[PBE0-D3(BJ)//ωB97X-D3(BJ)] gas-phase dissociative ionization e⁻ + In(OH)(Me-amd)2 → In(OH)(Me-amd) + Me-amd⁺ (rearranged) + 2 e⁻, Me-amd: N,N'-dimethylacetamidinato (remark: not checked against measurements): thermochemical threshold at 0 K = 11.33 eV
[r2SCAN-D4//ωB97X-D3(BJ)] gas-phase dissociative ionization e⁻ + Pt(OH)(acac) → Pt(acac) + OH⁺ + 2 e⁻, acac: acetylacetonato (remark: not checked against measurements): thermochemical threshold at 0 K = 16.77 eV